antipolar Pbca Hf0.5Zr0.5O2 (001) slab in vacuum (6 cation layers), indices based on a 10.0 × 5.2 × 5.1 Å unit cell, alternating Hf/Zr layers, 2 substitution(s) of 2 F for one O per 53 Å² on each side; r2SCAN+rVV10 (remark: not checked against measurements); surface stress along the cell's 5.24 Å edge (positive if tensile): -0.22 N/m; surface stress perpendicular to the cell's 5.24 Å edge (positive if tensile): 0.75 N/m; magnitude of the shear surface stress along the cell's 5.24 Å edge: 0.01 N/m